[HSE06@PBE] ZnSiN2 in R-3m, rhombohedral: calculated max. energy gap near E_F = 3.663 eV, calculated E_gap (HOMO-LUMO) = 3.663 eV